IrNbTi3 in No. 2 by r2SCAN → computed band gap with spin-orbit coupling 0.00 eV
BaZnCm2S5 in I4/mcm by r2SCAN → computed band gap with spin-orbit coupling 1.78 eV
LaPtGa6 in P4/mmm by r2SCAN → computed band gap with spin-orbit coupling 0.00 eV
HfMg2Zn3 in No. 123 by r2SCAN → computed band gap with spin-orbit coupling 0.00 eV
PdAu6In in P-6m2 by r2SCAN → computed band gap with spin-orbit coupling 0.00 eV
As2Hf6S in No. 12 by r2SCAN → computed band gap with spin-orbit coupling 0.00 eV
CoNi4Pt7 in No. 2 by r2SCAN → computed band gap with spin-orbit coupling 0.00 eV
BiLaO2Sc in No. 63 by HSE06 → computed band gap with spin-orbit coupling 0.00 eV
CaRh2Sb2 in No. 12 by r2SCAN → computed band gap with spin-orbit coupling 0.00 eV
InRhSn3 in No. 12 by r2SCAN → computed band gap with spin-orbit coupling 0.00 eV
Be6Ir5Li in No. 71 by r2SCAN → computed band gap with spin-orbit coupling 0.00 eV
InPo2Sc in No. 166 by r²SCAN+rVV10 → computed band gap with spin-orbit coupling 0.00 eV